Computed values

CuAl (C2/m), Mg atom occupying a Cu lattice site, the 4i Cu position whose shortest interatomic distance is 2.49 Å, to Al, lattice parameter β = 125° / RPBE (remark: not checked against measurements) / formation energy relative to the most stable Mg site in the extreme Cu-rich limit, where a native defect has zero formation energy 1.10 eV / formation energy relative to the most stable Mg site in the extreme Al-rich limit, where a native defect has zero formation energy 0.30 eV / formation energy relative to the most stable Mg site, at the midpoint of the chemical potential range 0.70 eV
CoSi (cobalt monosilicide) (P213), Mg atom occupying a Co lattice site / DFT (PBEsol) (remark: not checked against measurements; may not be converged with the cell's size) / formation energy relative to the most stable Mg site in the extreme Co-rich limit, where a native defect has zero formation energy 3.26 eV / formation energy relative to the most stable Mg site in the extreme Si-rich limit, where a native defect has zero formation energy 0.00 eV / formation energy relative to the most stable Mg site, at the midpoint of the chemical potential range 1.23 eV
NiAl (nickel monoaluminide) (Pm-3m), Mg atom occupying an Al lattice site / r2SCAN meta-GGA (remark: not checked against measurements) / formation energy relative to the most stable Mg site in the extreme Ni-rich limit, where a native defect has zero formation energy 0.00 eV / formation energy relative to the most stable Mg site in the extreme Al-rich limit, where a native defect has zero formation energy 0.00 eV / formation energy relative to the most stable Mg site, at the midpoint of the chemical potential range 0.00 eV
Mo3Al (Pm-3n), Mg on Mo's site / DFT (PBEsol) (remark: not checked against measurements) / formation energy relative to the most stable Mg site in the extreme Mo-rich limit, where a native defect has zero formation energy 1.93 eV / formation energy relative to the most stable Mg site in the extreme Al-rich limit, where a native defect has zero formation energy 0.00 eV / formation energy relative to the most stable Mg site, at the midpoint of the chemical potential range 0.57 eV
IrAl (Pm-3m), Mg atom occupying an Ir lattice site / DFT (PBEsol) (remark: not checked against measurements) / formation energy relative to the most stable Mg site in the extreme Ir-rich limit, where a native defect has zero formation energy 2.57 eV / formation energy relative to the most stable Mg site in the extreme Al-rich limit, where a native defect has zero formation energy 2.24 eV / formation energy relative to the most stable Mg site, at the midpoint of the chemical potential range 2.40 eV
Ni2Al3 (P-3m1), interstitial Mg / r2SCAN meta-GGA (remark: not checked against measurements) / formation energy relative to the most stable Mg site in the extreme Ni-rich limit, where a native defect has zero formation energy 0.25 eV / formation energy relative to the most stable Mg site in the extreme Al-rich limit, where a native defect has zero formation energy 0.00 eV / formation energy relative to the most stable Mg site, at the midpoint of the chemical potential range 0.00 eV